First-principles data

| crystal | case | theory | remark | result |
|---|---|---|---|---|
| α-cristobalite SiO2(101) with 4.9 single silanols per nm² | band of the O-H stretch of OH bonded to Hf and Si (one mode per cell) at the reacting site before the step Hf-O-H* + AlMe3 → Hf-O-AlMe2* + CH4 (earlier: HfCl4 binds at O-H and loses Cl as HCl, then H2O replaces the grafted group's Cl with OH, releasing HCl (three times)), 1.6 nm² cell | rev-vdW-DF2 | not checked against measurements | surface-normal component of the infrared intensity per cell 14 km/mol |
| a-InGaZnO₄ surface at a coverage of 6.9 OH/nm² | band of the torsion of CH3 bonded to C (2 modes per cell) at the reacting site before the step O-H* + O-SiH2(NHtBu)* → (O)2SiH2* + tBuNH2 (earlier: SiH2(NHtBu)2 binds at O-H and loses NHtBu as tBuNH2), computational cell 1.2 nm² in area | DFT-PBEsol | not checked against measurements; one small patch, and a learned potential made the glass | surface-normal component of the infrared intensity per cell 0.4 km/mol |
| H:Si(001)-2×1 | band of the antisymmetric stretch of H bonded to Ge and Si (one mode per cell) at the reacting site after the step H* + H* → H2(g) (with both atoms from the first of two neighbouring top atoms that aren't dimerised (SiH-H and GeH-H); each site atom also has an outer H), computational cell 2.4 nm² in area | r2SCAN+rVV10 | not checked against measurements; the product may have lower forms | surface-normal component of the infrared intensity per cell 8.8 km/mol |
| Au(111) with no preadsorbed species | band of the Au-Si stretch of Si bonded to Au and three C (mixed with the skeletal bend at Si bonded to Au and three C; one mode per cell) at the reacting site after the step SiMe3(NMe2) → SiMe3* + NMe2*, computational cell 1.2 nm² in area | r2SCAN+rVV10 | not checked against measurements; the real surface's full reconstruction is left out; the product may have lower forms | surface-normal component of the infrared intensity per cell 10 km/mol |
| β-Si₃N₄(0001) covered with NH₂ (6.0 nm⁻²) and NH (6.0 nm⁻²) | band of the antisymmetric Si-N stretch of NH bonded to two Si (one mode per cell) at the reacting site before the step Ru(chd)(CO)3 → Ru(chd)(CO)2* + CO (chd = 1,3-cyclohexadiene), computational cell 1.5 nm² in area | rev-vdW-DF2 | not checked against measurements; less sure, as it couples to atoms that were held | surface-normal component of the infrared intensity per cell 3.2 km/mol |
| clean Si₀.₅Ge₀.₅(001)(2×1) | band of the bend of SiH bonded to two Ge and Si (mixed with the twist of SiH2 bonded to C and Si; 3 modes per cell) at the reacting site after the step SiH3CH3(g) → SiH2CH3* + H* (at the two atoms of one dimer (bare Si and bare Si)), computational cell 2.5 nm² in area | rev-vdW-DF2 | not checked against measurements; the product may have lower forms | surface-normal component of the infrared intensity per cell 0.3 km/mol |
| hydroxyl-terminated hexagonal La₂O₃(0001) with a surface OH density of 10.0 nm⁻² | band of the bend of OH bonded to Hf and two La (the highest in wavenumber of 4 such; one mode per cell) at the reacting site before the step O-HfCl3* + H2O → O-HfCl2(OH)* + HCl (earlier: HfCl4 binds at O-H and loses Cl as HCl), computational cell 1.2 nm² in area | r2SCAN+rVV10 | not checked against measurements; one of several forms of this termination | surface-normal component of the infrared intensity per cell 64 km/mol |
| Ru(0001) with no preadsorbed species | band of the up-and-down vibration of H bonded to three Ru (mixed with the in-plane vibration of H bonded to three Ru; one mode per cell) at the reacting site after the step C5H5* → C5H4* + H* (earlier: Cp is adsorbed alone), computational cell 1.0 nm² in area | DFT-PBEsol | not checked against measurements; the product may have lower forms | surface-normal component of the infrared intensity per cell 0.0 km/mol |
| Ir(111) with no preadsorbed species | band of the bend of CH bonded to two C and Co (the 5th highest in wavenumber of 6 such; 2 modes per cell) at the reacting site after the step CoCp(CO)2 → Co(C5H5)(CO)* + CO*, computational cell 1.0 nm² in area | DFT-PBEsol | not checked against measurements; the product may have lower forms | surface-normal component of the infrared intensity per cell 1.8 km/mol |
| hydroxyl-covered (0001) face of alpha-Al₂O₃ with 15.3 bridged OH groups/nm² | band of the umbrella of CH3 bonded to Si (3 modes per cell) at the reacting site before the step O-SiMe3* + ZnEt2 → O-ZnEt* + SiMe3Et (earlier: SiMe3(NMe2) binds at O-H and loses NMe2 as HNMe2), computational cell 1.4 nm² in area | DFT-PBEsol | not checked against measurements; rough, from few k-points | in-plane IR intensity per cell (x + y) 99 km/mol |
| bare (-111) surface of monoclinic ZrO₂ | band of the symmetric C-H stretch of CH3 bonded to N (one mode per cell) at the reacting site after the step SiMe3(NMe2) → SiMe3* + NMe2*, computational cell 1.3 nm² in area | r2SCAN+rVV10 | not checked against measurements; the product may have lower forms | surface-normal component of the infrared intensity per cell 14 km/mol |
| hydroxylated m-HfO₂(-111) surface (OH coverage: 2.3 nm⁻² terminal, 2.3 nm⁻² bridging) | band of the bend of OH bonded to two Hf (the 4th highest in wavenumber of 4 such; one mode per cell) at the reacting site after the step O-H* + SiH3(NSi2H6) → O-SiH3* + disilazane, computational cell 1.3 nm² in area | r2SCAN+rVV10 | not checked against measurements; the product may have lower forms | surface-normal component of the infrared intensity per cell 30 km/mol |
| (2×1)-reconstructed Ge(100) surface with each dimer capped by one OH and one H and all OH on the same side of the row | band of the Ge-O stretch of OH bonded to Ge (2 modes per cell) at the reacting site after the step O-H* + HfCl4 → O-HfCl3* + HCl, computational cell 1.3 nm² in area | DFT-PBEsol | not checked against measurements; the product may have lower forms; rough, from few k-points | in-plane IR intensity per cell (x + y) 72 km/mol |